Computed values

formula	symmetry	functional	atomic volume [Å3/atom]
RuSi2	Fm-3m	PET-MAD-S 1.6 (machine-learned potential)	15